DFT results

r2SCAN meta-GGA gives HgTeO3 (P-1, triclinic) a compression modulus of 32 GPa.